Calculated properties

Within GGA-PBEsol, CoAsO3 in R3c (+2% biaxial strain in the (0001) plane) is found to have a total energy per atom referenced to zero strain of 7.549 meV per atom, an avg. in-plane stress (+ = tension) of 5.760 GPa and an electronic DOS in a window of about ±0.2 eV centered on the Fermi energy of 0.266 states/eV per atom. Within PET-OMat-S (machine-learned potential), CdCu3SnSiO8 in R3m (-3% biaxial strain in the (0001) plane) is found to have a total energy per atom referenced to zero strain of 11.92 meV per atom and an avg. in-plane stress (+ = tension) of -5.499 GPa. Within PET-MAD-S 1.6 (machine-learned potential), ordered Ni2Ge0.5Si0.5 in Pmn21 (-1% uniaxial strain along [010]) is found to have a total energy per atom referenced to zero strain of 0.504 meV per atom and a stress along the uniaxial loading direction (positive for tension) of -1.495 GPa. tetragonal zirconia (-0.5% uniaxial strain along [110]) was studied in GGA-PBE, where its total energy per atom referenced to zero strain equals 0.352 meV per atom and its stress along the uniaxial loading direction (positive for tension) equals -1.933 GPa. Within DFT-LDA, Mo4SSe3Te4 in P3m1 (+1.6% biaxial strain in the (0001) plane) is found to have a total energy per atom referenced to zero strain of 6.811 meV per atom and an avg. in-plane stress (+ = tension) of 3.019 GPa. Within PBE+D3(BJ), CrWS2Se2 in P3m1 (-3% biaxial strain in the (0001) plane, other dimensions held) is found to have a total energy per atom referenced to zero strain of 28.24 meV per atom and an avg. in-plane stress (+ = tension) of -8.791 GPa. AlGaPAs in Pmm2 (+1% biaxial strain in the (001) plane) was studied in DFT-LDA, where its total energy per atom referenced to zero strain equals 1.643 meV per atom and its avg. in-plane stress (+ = tension) equals 1.217 GPa. Within GGA-PBEsol, TiMg2GeO6 in R3 (+1.5% biaxial strain in the (0001) plane) is found to have a total energy per atom referenced to zero strain of 5.380 meV per atom and an avg. in-plane stress (+ = tension) of 5.995 GPa. Within PET-OMat-S (machine-learned potential), Al2GaInSc8N12 in P-1 (-3% biaxial strain in the (001) plane) is found to have a total energy per atom referenced to zero strain of 30.57 meV per atom and an avg. in-plane stress (+ = tension) of -15.51 GPa. Within PET-OMAD-S (machine-learned potential), ordered W0.5Mo0.5N in Pmm2 (+3% biaxial strain in the (001) plane, other dimensions held) is found to have a total energy per atom referenced to zero strain of 42.66 meV per atom and an avg. in-plane stress (+ = tension) of 21.46 GPa. Mo2WZrN4 in P-3m1 (+2.4% biaxial strain in the (0001) plane) was studied in PET-OMat-S (machine-learned potential), where its total energy per atom referenced to zero strain equals 18.76 meV per atom and its avg. in-plane stress (+ = tension) equals 10.82 GPa. CaK2C2O6 in R-3m (-1% biaxial strain in the (0001) plane) was studied in DFT-LDA, where its total energy per atom referenced to zero strain equals 1.171 meV per atom and its avg. in-plane stress (+ = tension) equals -1.454 GPa. Cu3Ba2LuO6 in P4/mmm (-1% biaxial strain in the (110) plane) was studied in PET-OMat-S (machine-learned potential), where its total energy per atom referenced to zero strain equals 1.645 meV per atom and its avg. in-plane stress (+ = tension) equals -1.821 GPa. Within GGA-PBE, PdPBr in P212121 (-1% biaxial strain in the (100) plane) is found to have a total energy per atom referenced to zero strain of 1.073 meV per atom and an avg. in-plane stress (+ = tension) of -0.774 GPa. Within GFN1-xTB (tight binding), ordered Si0.5Ge0.25Sn0.25 in Pmm2 (+1% biaxial strain in the (001) plane) is found to have a total energy per atom referenced to zero strain of 1.435 meV per atom and an avg. in-plane stress (+ = tension) of 0.913 GPa. ZnK4CSe in R3m (-3% biaxial strain in the (0001) plane, other dimensions held) was studied in PET-OMat-S (machine-learned potential), where its total energy per atom referenced to zero strain equals 7.503 meV per atom and its avg. in-plane stress (+ = tension) equals -1.329 GPa. ZrGeSi2O8 in I-4 (-0.75% biaxial strain in the (001) plane) was studied in GGA-PBEsol, where its total energy per atom referenced to zero strain equals 1.589 meV per atom and its avg. in-plane stress (+ = tension) equals -3.419 GPa. MgZnO2 in R-3m (+1.5% uniaxial strain along [11-20]) was studied in GGA-PBEsol, where its total energy per atom referenced to zero strain equals 1.503 meV per atom and its stress along the uniaxial loading direction (positive for tension) equals 3.523 GPa. Within DFT-LDA, rocksalt cadmium telluride in Fm-3m (+1% biaxial strain in the (001) plane) (remark: doubtful: it includes the strain energy of another functional's geometry) is found to have a total energy per atom referenced to zero strain of 5.406 meV per atom. Within CHGNet 0.3.0 (machine-learned potential), Si2C3 in I-4m2 (+2.4% uniaxial strain along [001]) is found to have a total energy per atom referenced to zero strain of 2.870 meV per atom and a stress along the uniaxial loading direction (positive for tension) of 4.247 GPa. Within SCAN, ScLaB2O6 in R-3 (+0.75% uniaxial strain along [11-20]) is found to have a total energy per atom referenced to zero strain of 0.298 meV per atom and a stress along the uniaxial loading direction (positive for tension) of 1.230 GPa. Within SevenNet-l3i5 (machine-learned potential), Ni3CoB2 in Fmm2 (+1.5% biaxial strain in the (001) plane, other dimensions held) is found to have a total energy per atom referenced to zero strain of 6.718 meV per atom and an avg. in-plane stress (+ = tension) of 7.905 GPa. Within CHGNet 0.3.0 (machine-learned potential), CeTe in Fm-3m (-0.75% biaxial strain in the (001) plane) is found to have a total energy per atom referenced to zero strain of 1.341 meV per atom and an avg. in-plane stress (+ = tension) of -0.968 GPa. Within PET-OMat-S (machine-learned potential), AlCu2Ni in Cmmm (+3% biaxial strain in the (010) plane) is found to have a total energy per atom referenced to zero strain of 1.236 meV per atom and an avg. in-plane stress (+ = tension) of 0.187 GPa.